Crystal; Functional; Remark; Result
LuTaO4(11-1) [P2/c] covered by TaTe4(100) [P4/mcc]; r2SCAN+rVV10; this method failed a lab check: work of separation; W_sep 0.37 J/m2
MoSi2N4/HfNCl vdW heterojunction; HSE06 with r2SCAN's spin-orbit shift; -; "calculated band gap of HfNCl 3.373 eV; calculated band gap of MoSi2N4 2.396 eV"
ZnO(11−20) covered by Sb(0001); r2SCAN+rVV10 with HSE06 band edges; -; n-SBH 0.53 eV
LiCl(100) [Fm-3m] covered by NbN(10-10) [P-6m2]; r2SCAN+rVV10; -; "shortest interatomic distance across the interface 3.18 Å; interface dipole 0.09 eV"